{"formula": "gaseous FeCpCl(CO)2", "case": "name: dicarbonylchloro(cyclopentadienyl)iron", "xc": "ωB97M-V//ωB97X-D3(BJ)", "Fe 3d share of the extra electron's orbital in the relaxed anion [%]": 66, "C 2p share of the extra electron's orbital in the relaxed anion [%]": 16, "Cl 3p share of the extra electron's orbital in the relaxed anion [%]": 12, "root-mean-square radius of the extra electron's orbital in the relaxed anion [Å]": 1.6}
{"formula": "gaseous Fe(C4H6)(CO)2", "case": "name: (butadiene)dicarbonyliron", "xc": "ωB97M-V//ωB97X-D3(BJ)", "Fe 3d share of the extra electron's orbital in the relaxed anion [%]": 48, "C 2p share of the extra electron's orbital in the relaxed anion [%]": 32, "O 2p share of the extra electron's orbital in the relaxed anion [%]": 16, "share of the extra electron's orbital in the relaxed anion that lies outside the free atoms' occupied shells [%]": 4, "root-mean-square radius of the extra electron's orbital in the relaxed anion [Å]": 1.7}
{"formula": "gaseous FeCp(SiH3)(CO)", "case": "name: carbonyl(cyclopentadienyl)(silyl)iron", "xc": "ωB97M-V//ωB97X-D3(BJ)", "Fe 3d share of the extra electron's orbital in the relaxed anion [%]": 88, "C 2p share of the extra electron's orbital in the relaxed anion [%]": 6, "root-mean-square radius of the extra electron's orbital in the relaxed anion [Å]": 1.1}
{"formula": "gaseous Fe(NO)2", "case": "name: dinitrosyliron", "xc": "ωB97M-V//ωB97X-D3(BJ)", "remark": "spin-contaminated; a species has a lower electronic state than the one used; the ion may have a lower form", "Fe 3d share of the extra electron's orbital in the relaxed anion [%]": 62, "Fe 4s share of the extra electron's orbital in the relaxed anion [%]": 33, "root-mean-square radius of the extra electron's orbital in the relaxed anion [Å]": 1.4}